Simulation summary

With r2SCAN+D3(BJ), we obtain for spinel Sc2ZnO4 a theoretical largest energy gap near the Fermi level of 3.680 eV and a theoretical ε(lowest unoccupied) − ε(highest occupied) of 3.680 eV.
With rVV10, we obtain for P substituting for S (site 1 of 5) in Sn3PtS5Se3 (space group Pm) (1 in 10) (remark: doubtful) a net μ_spin per cell of 0.251 Bohr magnetons and a maximum spin magnetic moment on a single atom of 0.059 Bohr magnetons.